First-principles data

Task: estimate the r²SCAN+rVV10 result for VAs in P6_3/mmc.
Answer: shear modulus G 67 GPa and elastic modulus (E) 168 GPa

Task: estimate the DFT-PBEsol result for Ti2Al3N in P63/mmc.
Answer: average volume per atom 14.2 Å3/atom

Task: estimate the DFT-r2SCAN result for Y4ON3 in Pm-3m.
Answer: average volume per atom 14.4 Å3/atom

Q: What does DFT-r2SCAN give for the (0001) surface plane of La2(O2)3 in R-3c?
A: The surface formation energy is 0.89 J/m2.

Q: What does r²SCAN+rVV10 give for TeS in Cccm?
A: The average volume per atom is 26.4 Å3/atom.

Q: What does r²SCAN+rVV10 give for La4GaTe3 in P2/c?
A: The average volume per atom is 33.5 Å3/atom.

Q: What does DFT-HSE06 give for BaSr2(AsO4)2 in R-3m?
A: The HSE06 Fermi surface complexity factor for electrons is 1, the HSE06 conduction-band effective mass in the light-mass direction is 0.40 mₑ, the HSE06 electron effective mass along the heaviest direction is 0.42 mₑ, the smallest HSE06 direct gap between the first and second conduction bands near the band edge is 1.27 eV, the assured HSE06 conduction-band complexity factor is 1 and the assured conduction-band density of states effective mass at the HSE06 level is 0.40 mₑ.

Q: What does DFT-r2SCAN give for the (112) surface of RbCa2Au4 in Immm?
A: The surface formation energy is 0.47 J/m2.

Q: What does DFT-HSE06 give for Cs2K4SeS2 in P-3m1?
A: The magnetization M is 0.00 μ_B/atom.

Task: estimate the DFT-r2SCAN result for RbInO2 in R-3m.
Answer: E_f -1.74 eV per atom

Task: estimate the r²SCAN+rVV10 result for the (211) surface plane of Ba2Nb2O7 in Imma.
Answer: surface formation energy 1.01 J/m2

Task: estimate the HSE06+D3 result for PdMo13S26 in R3.
Answer: E_f -0.91 eV per atom

Q: What does DFT-r2SCAN give for the (111) surface plane of CoCu2Ga7 in P4/mnc (ISPIN = 1)?
A: The work function is 4.35 eV.

Q: What does DFT-r2SCAN give for Li5V12O30 in Amm2 (remark: the magnetic order is undecided)?
A: The magnetization M is 0.06 μ_B/atom.

Q: What does r²SCAN+rVV10 give for MgCN2 in R-3m?
A: The shear modulus G is 27 GPa and the elastic modulus (E) is 76 GPa.

Task: estimate the DFT-r2SCAN result for PbCdGeS4 in I-4.
Answer: average volume per atom 24.4 Å3/atom